Experimentally, ZnSe (zincblende, F-43m) has a static permittivity of 9.2. At the PBEsol level, ZnSe (R3m) (remark: doubtful) shows a low-frequency dielectric constant of 10.1.
According to PBEsol, KLiPdCl6 (P312) has a low-frequency dielectric constant of 6.4.